Computed values

Task: estimate the rev-vdW-DF2 result for dihafnium nitride (space group R-3m).
Answer: average volume per atom 15 Å3/atom

Q: What does r2SCAN meta-GGA give for Ti5W3C8 (space group R-3m)?
A: The average volume per atom is 10 Å3/atom.

Q: What does r2SCAN+rVV10 give for InIr3S6 (space group Pc) (no spin)?
A: The average volume per atom is 17 Å3/atom.

Q: What does r2SCAN meta-GGA give for cubic antiperovskite Mg3PN?
A: The average volume per atom is 14 Å3/atom.